Calculated properties

formula; symmetry; case; method; remark; result
C; Fd-3m; Se on C's site, charge -1, spin 1/2, about Cs symmetry, nucleus: C with 4 C at 1.51 to 1.55 Å, 3.78 Å from the atom with the most spin, mean of 2 alike; DFT-HSE06; "this charge is never the stable one; probably depends on the cell's size"; "isotropic ¹³C hyperfine coupling constant 27.0 MHz; dipolar part of the ¹³C hyperfine interaction, (A∥ − A_iso)/2 1.03 MHz; net spin within the atom's Voronoi cell 0.012 electrons; s-projected spin magnetization within the atom's PAW sphere 0.004 electrons; l = 1 component of the spin population in the atom's PAW sphere 0.006 electrons"
an extra Ca atom in amorphous La2Si2O7; -; charge 0, mean over cells' lowest sites; DFT-r2SCAN; "not checked against measurements; a learned potential made the glass"; "solution energy relative to bulk Ca -1.04 eV; solution energy (atomic Ca reference) -3.15 eV"
monoclinic HfO2; P21/c; V_O–Sc_Hf, O site with 4 Hf ligands, mean bond length 2.20 Å, net spin moment 1 μB when the charge is 0 and 0 μB when it is -1, metastable geometry at charge 0; DFT-HSE06; "the host also self-traps holes; such energies were too low in their lab check"; "vertical emission energy for radiative hole capture at charge state -1 3.01 eV; vertical valence-band-to-defect transition energy, initial charge 0 4.98 eV"
4H-SiC; -; Be_Si–As_Si, 4H polytype, charge 0, spin 1/2, on the hexagonal site of Si and the quasi-cubic site of Si, about C1 symmetry, nucleus: C with 4 Si at 1.89 to 1.90 Å, 2.96 Å from the atom with the most spin; PBEsol on HSE06 geometries; -; "isotropic ¹³C hyperfine coupling constant 8.11 MHz; dipolar part of the ¹³C hyperfine interaction, (A∥ − A_iso)/2 7.21 MHz; net spin within the atom's Voronoi cell 0.065 electrons"
the aqueous cleavage of the Zn-Se bond of Zn(OH)(H2O)2-SeH (a cluster model of ZnSe) by water; -; 3 further explicit waters, in pure water, hydrolysis; ωB97M-V/SMD//B3LYP-D4; "this method missed its lab check; includes the metal's uptake of water; the metal may hold too few waters"; "Gibbs energy change ΔG for forming the prereaction complex from the separated reactants at 25 °C -7.9 kJ mol⁻¹; Gibbs free energy of activation for Zn–Se bond cleavage at 25 °C relative to the separated reactants 42.5 kJ mol⁻¹; G_rel of the product complex (25 °C, reference: infinitely separated reactants) 34.2 kJ mol⁻¹"
HfN; Fm-3m; one He atom captured by the N monovacancy; r²SCAN+rVV10 on rescaled r²SCAN geometries; not checked against measurements; "log₁₀(N_vac/N_host) for a trapped He fraction of 0.5 at T = 100 °C -11.5; log₁₀(N_vac/N_host) for a trapped He fraction of 0.5 at T = 400 °C -6.9; log₁₀(N_vac/N_host) for a trapped He fraction of 0.5 at T = 800 °C -4.8"
amorphous indium gallium zinc oxide with an atomic ratio of In:Ga:Zn = 1:4:1; -; "Ga atom (bonded to 5 O; to 6 O without the defect; 2.31 Å from the defect) at an O vacancy holding two H (charge 0; as two H on metals; the missing O was bonded to 1 In, 1 Ga and 2 Zn; nearest metals Zn at 1.9 Å, Zn at 2.0 Å, In at 2.2 Å, Ga at 2.3 Å and Ga at 3.6 Å)"; DFT-r2SCAN; "such values missed their lab check; a learned potential made the glass; includes a lasting rearrangement of the glass"; "⁷¹Ga quadrupole coupling C_Q (eQV_zz/h) -9.1 MHz; electric-field-gradient (EFG) asymmetry η 0.85"
HBr adsorbed on the clean anatase TiO2(001) surface; -; molecularly adsorbed at 0.78 per nm²; HSE06-D3//r²SCAN+rVV10; "not checked against measurements; the real surface's reconstruction is left out; the surface is metastable, as it has a lower form; at best metastable, as a reacted form is lower in r2SCAN+rVV10; a bond of the surface opens"; adsorption energy, negative when adsorption is favourable -0.69 eV
wurtzite-structure ZnO with 12.5% cation-site occupancy by aluminum and 6.25% charge-compensating metal-site vacancies; -; fully relaxed, one Zn39Al6O48 SQS, uniform switching through the layered hexagonal (P6_3/mmc) structure; HSE06 on r²SCAN+rVV10 geometries; not checked against measurements; barrier height for polarization switching 80.2 meV per formula unit
monoclinic ZrO2; P21/c; Ge on Zr's site next to Sc on Zr's site, charge 0, spin 1/2, about C1 symmetry, nucleus: Zr with 7 O at 2.08 to 2.22 Å, 3.17 Å from the atom with the most spin; DFT-HSE06; "a lower, rearranged state exists; the isotropic part lacks core polarization"; axial hyperfine parameter b of ⁹¹Zr (defined by A∥ = a + 2b) 0.25 MHz
(110)-oriented rock-salt MgO/ZnO superlattice; -; 3 and 1 cation planes in turn, stress-free, space group Pmmm, pseudocubic axes a ≤ b; DFT-PBEsol; the same calculation in r2SCAN+rVV10 missed its lab check; "soft-mode frequency along the a axis 146 cm-1; soft-mode frequency along the b axis 146 cm-1; frequency of the soft mode polarized along c 201 cm-1; ratio of the soft-mode dielectric strength to the ionic permittivity along a 0.13; ratio of the soft-mode dielectric strength to the ionic permittivity along b 0.13; soft-mode fraction of the ionic dielectric constant along c 0.13"
perovskite KTaO3; -; (111) film at 0% biaxial strain, space group Pm-3m, pseudocubic axes a ≤ b ≤ c; DFT (LDA); not checked against measurements; "length of lattice vector a 3.957 Å; b-axis length 3.957 Å; unit-cell edge length c 3.958 Å; V/f.u. 61.98 Å3; mean octahedron–anion–octahedron bond angle 180.0 °"
MgO; Fm-3m; Ga_Mg–F_O, charge +1, spin 1/2, about C4v symmetry, nucleus: Mg with 6 O at 2.07 to 2.11 Å, 4.24 Å from the atom with the most spin, mean of 4 alike; DD-PBE0 on HSE06 geometries; this charge is never the stable one; "e²qQ/h for ²⁵Mg -0.78 MHz; net spin within the atom's Voronoi cell 0.007 electrons"
reaction Rh(C2H4)2(acac)* → Rh(C2H4)2* + acac* on Rh(111) precovered with 1.3 acac per nm²; -; 1.57 nm² cell, acac: acetylacetonate; rev-vdW-DF2; this method missed its lab check on clean surfaces' barriers; "reaction barrier measured from the adsorbed reactant 0.56 eV; change in apparent activation energy relative to the clean surface, both measured from the gas phase 0.28 eV"
reaction CuCl* + H* → Cu* + HCl* on Al/Cu-terminated η2-CuAl(001) (axes b < c < a); -; -; RPBE//rev-vdW-DF2; this method puts whole depositions too far uphill; energy of reaction with all species adsorbed separately 1.82 eV
second TS in the H2F3⁻ cleavage of the Si-O bond of Si(OSiH3)(CH3)2-OSiH3 in water (cluster model of low-k organosilicate); -; "3 further explicit waters, etchant at 1 mol/L, associative path; at this point: Si-O breaks"; B3LYP-D4/C-PCM; -; "length of the Si–O bond to the leaving group 2.296 Å; magnitude of the imaginary wavenumber 76 cm-1"
(101) surface of α-cristobalite SiO2 with 4.9 Q³ silanols/nm²; -; "band of the O-C stretch of CH3 bonded to O (mixed with the Si-O stretch of O bonded to C and Si; 3 modes per cell) at the reacting site after the step O-H* + Si(nPr)(OMe)3 → O-Si(OMe)3* + C3H8, 1.6 nm² per periodic cell"; r²SCAN+rVV10; "such values missed their lab check in r2SCAN+rVV10; the product may have lower forms"; "intensity-weighted mean harmonic frequency 1096 cm-1; harmonic wavenumber with deuterium substituted for hydrogen 1109 cm-1"
NiSi; Pnma; randomly distributed substitutional Ag on Ni sites, 3.1 defects per 100 lattice sites, i.e. 6% of the Ni sublattice, static lattice, directionally averaged; r²SCAN + Kubo-Greenwood on PBEsol geometries; "the extrapolation to zero broadening is over 20% unsure; may be somewhat high, as the method gives the perfect crystal a resistivity too"; "residual resistivity ρ_0 6.0 μΩ·cm; ρ_res/c (c = defect concentration) 1.9 μΩ cm per % of sites"
amorphous In-Ga oxide (In:Ga = 3:1); -; "H atom (neighbours In at 1.86 Å (which has 5 O), In at 2.36 Å (5 O); nearest O at 2.73 and 2.75 Å) at an O vacancy holding one H (charge +1; as H on metal; the missing O was bonded to 3 In and 1 Ga; nearest metals In at 2.0 Å, In at 2.4 Å, Ga at 2.5 Å, In at 2.6 Å and In at 2.8 Å)"; HSE06 on r²SCAN geometries; "such values missed their lab check, which had only other elements; a learned potential made the glass; includes a lasting rearrangement of the glass"; "C_Q(²H) 0.035 MHz; electric-field-gradient (EFG) asymmetry η 0.18"
W; Im-3m; ordered alloy with Mg substituting for 1 of 16 W atoms, neutral W15Mg supercell, space group Pm-3m, uniaxial tension along [100], transverse stresses relaxed; DFT-r2SCAN; -; "true axial stress σ_t under 1% tensile strain 3.69 GPa; true axial stress σ_t under 2.5% tensile strain 8.75 GPa; true axial stress σ_t under 5% tensile strain 16.1 GPa; true axial stress σ_t under 7.5% tensile strain 21.6 GPa; true axial stress σ_t under 10% tensile strain 25.0 GPa; true axial stress σ_t under 12.5% tensile strain 26.9 GPa"
Ta; Im-3m; point defect Zn_Ta; DFT-r2SCAN; not checked against measurements; solution energy of Zn relative to bulk Zn 0.33 eV
interstitial hydrogen close to the interface of m-ZrO2(001) with amorphous SiO2; -; 0.4 Å from interface 1 in a-SiO2, bonded to 1 O for q = +1 and to 2 Zr for q = -1; DFT-HSE06; one site in one model; "total spin moment in charge state +1 0.00 μ_B; H–O bond length, the shortest bond of the H atom, in charge state +1 0.964 Å; atomic charge of H in the intrinsic atomic orbital basis, charge state +1 0.41 e"
cubic Y2O3; -; Si_Y–F_O, charge +2, C1 symmetry, local vibrational mode: the highest of 4, mainly a stretch of O-Si; PBEsol at r²SCAN's lattice; its lab check passed, but had no case like this; vibrational frequency in the harmonic approximation 762 cm-1
polar orthorhombic (Pca21) ZrO2 with N on 1.56% of the anion sites and H on 1.56% of the anion sites; -; Zr32O62NH cell at zero stress, coherent polarization reversal via the tetragonal structure; HSE06 on r²SCAN+rVV10 geometries; -; computed E_g (at the transition state) 5.17 eV
AlNb3; Pm-3n; unsupported nanowire of diameter 0.86 nm with its axis along [110], made, 24 atoms per unit cell, composition Al6Nb18; DFT-r2SCAN; "not checked against measurements; magnetic here, unlike the bulk, perhaps spuriously"; "excess energy with respect to bulk at 0 K 1.196 eV per atom; energy relative to bulk, normalised to the nominal surface area (T = 0 K) 2.32 J/m²"
Pca2_1 Hf0.5Zr0.5O2 (001) slab in vacuum (6 cation layers); -; polarization along c, Hf and Zr on alternating planes, (1×2) surface cell of 53 Å² with 1 extra F⁻ on the positive side and 1 F on O sites on the negative side; r²SCAN+rVV10; "not checked against measurements; includes the effect of the field from its faces' net charge"; "excess stress per surface in the direction of the 5.04 Å cell edge (positive values tensile) -1.32 N/m; surface excess stress per side of the slab, at right angles to the 5.04 Å cell axis (negative if compressive) 2.34 N/m; unsigned excess shear stress τ per film face along the cell's 5.04 Å side 0.39 N/m"
clean Si(001)-2x1; -; reaction SiH2Cl2(g) → SiHCl2* + H* (dissociative adsorption) at the two atoms of one dimer (bare Si and bare Si), in-plane supercell area 2.36 nm²; RPBE//r²SCAN+rVV10; r2SCAN+rVV10 missed its lab check on barriers; forward reaction barrier from the adsorbed state 0.08 eV
amorphous oxide of In and Ga in the atomic ratio 1:5; -; "O atom (bonded to 2 Ga; 2.81 Å from the defect) at interstitial H (charge -1; as H on metal; nearest metals Ga at 1.6 Å, Ga at 2.3 Å, Ga at 2.4 Å, Ga at 2.8 Å and Ga at 3.0 Å)"; LAK on r²SCAN geometries; "such values missed their lab check; a learned potential made the glass; usually not the lowest form at this charge"; ¹⁷O quadrupolar coupling constant C_Q -5.53 MHz
polar orthorhombic (Pca21) ZrO2 with Y on 6.25% of the cation sites and V on 6.25% of the cation sites; -; stress-free, one quasi-random Zr28Y2V2O64 cell, lowest unconstrained path found for polarization reversal in 32 formula units; DFT-r2SCAN; "not checked against measurements; the path passes a structure below both polar states; its saddle is one of uniform reversal"; barrier height for polarization switching 0.9 meV per formula unit
one adsorbed Ag atom on a (0001)-oriented Ru substrate compressed by 3% along both in-plane directions; -; -; RPBE; the same calculation in r2SCAN+rVV10 missed its lab check on metal adatoms; adatom adsorption energy E_ads (gas-phase atom as zero, negative if bound) -2.106 eV
O vacancy in the near-interface region of amorphous Al2O3 on a single MoS2 layer; -; distance to interface 2 = 2.6 Å, in a-Al2O3, Al coordination number 3; HSE06+D3(BJ); one site in one model; "total spin moment in charge state 0 0.00 μ_B; d_min(Al–Al) across the vacancy, q = 0 2.76 Å"
(10-10)-oriented LaCl3 surface; -; reaction La(acnac)2* + Cl* + Hacnac(g) → La(acnac)3* + HCl(g) (acnac = 4-iminopent-2-en-2-olate) at a top La atom (originally bonded to 8 Cl), 1.96 nm² slab cell; HSE06-D3(BJ)//r²SCAN+rVV10; "not checked against measurements; a state may be metastable"; reaction energy of the ligand uptake step 0.79 eV